With HSE06+D3(BJ), we obtain for triclinic Te2O3F2 in P-1 a calculated minimum direct band gap of 4.891 eV.

With r2SCAN meta-GGA, we obtain for monoclinic Ga3Al2N4P in Cm a harmonic average of the effective mass of holes over crystal directions of 0.389 m_0.

With vdW-DF2, we obtain for tetragonal FeRh2In in P4/mmm (pressurized to 9 GPa) a net spin moment of 1.1 μB/atom.

Calculations on rhombohedral Cd4Zn3S5Te2 in R3m (+1% biaxial strain parallel to (0001)) with DFT (PBEsol) yield a lowest zone-center optical phonon frequency (negative if imaginary) of 17.83 cm⁻¹.

Calculations on cubic AgAu3In8 in Pm-3m with DFT-LDA yield a density of electronic states g(E) within roughly 0.4 eV on either side of the Fermi level of 0.316 states/eV per atom and an AuIn2–AgIn2 mixing energy (Fm-3m endmembers as reference) of 0.322 meV/atom.

Calculations on TlGeSbCl6 in P312 with PET-OMat-S (machine-learned potential) yield a bulk modulus B of 14 GPa.

Calculations on ScInN2 in R3m (-0.75% uniaxial strain along [0001]) with HSE06 hybrid DFT yield a calculated bandgap energy of 2.2 eV.

With MACE-MPA-0 (machine-learned potential), we obtain for tetragonal SiGe3O8 in P-4 (+1.2% biaxial strain parallel to (001)) a mean atomic volume of 17 Å3/atom.